| Compound | Space group | Functional | Result |
|---|---|---|---|
| HfFeIrSn | F-43m | r2SCAN | interband ε2 (0.5 eV) 48; interband ε2 (0.75 eV) 26; interband ε2 (1 eV) 19; interband ε2 (1.25 eV) 17; interband ε2 (1.5 eV) 18; interband ε2 (2 eV) 13 |
| NiPt3O8 | R-3m | r²SCAN+rVV10 | bulk modulus 90 GPa |
| ScHf2Ru3 | P-3m1 | r2SCAN | calculated band gap 0.00 eV |
| UV3O10 | P-1 | r²SCAN+U | mean electron effective mass 5.20 electron masses |